{"compound": "BaPt₃P", "space_group": "P4mm", "method": "vdW-DF2", "remark": "doubtful: it relaxed to a cell whose proportions differ from the given one's by over 8%", "ΔE_f [eV per atom]": -0.85}
{"compound": "CaMgGa3", "space_group": "I-4m2", "method": "PET-OMat-S (machine-learned potential)", "ΔE_f [eV per atom]": -0.37}
{"compound": "PdGeSe₄", "space_group": "P2/m", "method": "rVV10", "ΔE_f [eV per atom]": -0.18}
{"compound": "Li₂AlBS₄", "space_group": "I4̄", "method": "rSCAN", "remark": "doubtful: it includes the strain energy of another functional's geometry", "ΔE_f [eV per atom]": -1.19}
{"compound": "BaIrNiAu", "space_group": "R3m", "method": "MACE-MPA-0 (machine-learned potential)", "ΔE_f [eV per atom]": -0.12}
{"compound": "HgZnSn2As4", "space_group": "I-4", "method": "HSE", "ΔE_f [eV per atom]": -0.17}
{"compound": "Mg₄ZnS₅", "space_group": "R3m", "method": "optB88-vdW", "ΔE_f [eV per atom]": -1.52}
{"compound": "Ta3ZrVN5", "space_group": "P3m1", "method": "HSE", "ΔE_f [eV per atom]": -1.25}
{"compound": "Rb₂PdF₂Br₂", "space_group": "Pmm2", "method": "r²SCAN", "ΔE_f [eV per atom]": -1.90}
{"compound": "Zr₄GeC₂S", "space_group": "P6̄m2", "method": "HSE", "remark": "doubtful: it includes the strain energy of another functional's geometry", "ΔE_f [eV per atom]": -1.24}
{"compound": "Ti₂TaWC₄", "space_group": "P2/m", "method": "HSE", "remark": "doubtful: it includes the strain energy of another functional's geometry", "ΔE_f [eV per atom]": -0.73}
{"compound": "HfTi₂Au₂NiAl₃", "space_group": "Amm2", "method": "r²SCAN-L", "ΔE_f [eV per atom]": -0.51}
{"compound": "KAgO₂", "space_group": "Pmmm", "method": "HSE", "ΔE_f [eV per atom]": -0.57}
{"compound": "ZrSi (zirconium monosilicide)", "space_group": "F4̄3m", "lab value": "ZrSi (phase not stated): formation enthalpy -159 kJ/mol", "method": "RPA@r²SCAN", "ΔE_f [eV per atom]": 0.50}
{"compound": "LaYSeP", "space_group": "R3m", "method": "GGA-PBEsol", "ΔE_f [eV per atom]": -1.87}
{"compound": "Al₂Cu₃Ge", "space_group": "R3̄m", "method": "SG4", "ΔE_f [eV per atom]": -0.03}
{"compound": "BaTiN₂", "space_group": "P4/nmm", "method": "MS1", "ΔE_f [eV per atom]": -1.36}
{"compound": "Sc₂IrPd", "space_group": "P4/mmm", "method": "HSE", "ΔE_f [eV per atom]": -1.15}
{"compound": "MgY₂HfO₆", "space_group": "R3̄", "method": "HSE", "ΔE_f [eV per atom]": -3.51}
{"compound": "La₄NiGa₃", "space_group": "Pmm2", "method": "GGA-PBEsol", "ΔE_f [eV per atom]": -0.49}
{"compound": "Cs₂SrS₂O₈", "space_group": "R3̄m", "method": "MACE-MPA-0 (machine-learned potential)", "ΔE_f [eV per atom]": -2.17}
{"compound": "Ti₂V₂Au", "space_group": "I4/mmm", "method": "LAK", "ΔE_f [eV per atom]": -0.17}
{"compound": "Ti₃MoC₂As₂", "space_group": "P3m1", "method": "r²SCAN", "ΔE_f [eV per atom]": -0.89}
{"compound": "YAsO3", "space_group": "R3m", "method": "r²SCAN", "ΔE_f [eV per atom]": -2.59}
{"compound": "Ti₃Pt", "space_group": "P6₃/mmc", "method": "DFT-LDA", "remark": "doubtful: it includes the strain energy of another functional's geometry", "ΔE_f [eV per atom]": -0.49}
{"compound": "La2CuZnSi2", "space_group": "P-6m2", "method": "OFR2", "remark": "doubtful: it includes the strain energy of another functional's geometry", "ΔE_f [eV per atom]": -0.68}
{"compound": "BaSrAu₄", "space_group": "P6/mmm", "method": "GGA-PBEsol", "ΔE_f [eV per atom]": -0.68}
{"compound": "Sc2Ni2Si", "space_group": "Immm", "method": "GGA-PBEsol", "ΔE_f [eV per atom]": -0.75}
{"compound": "Ti₆Ge₂Si", "space_group": "P6̄2m", "method": "HSE", "remark": "doubtful: it includes the strain energy of another functional's geometry", "ΔE_f [eV per atom]": -0.73}
{"compound": "ilmenite magnesium metastannate", "method": "r²SCAN+D3(BJ)", "remark": "doubtful: it includes the strain energy of another functional's geometry", "ΔE_f [eV per atom]": -2.37}
{"compound": "ZrTiSi₄", "space_group": "C2/m", "method": "r²SCAN", "ΔE_f [eV per atom]": -0.31}
{"compound": "VGaRu₂", "space_group": "P4/mmm", "method": "HSE", "ΔE_f [eV per atom]": -0.62}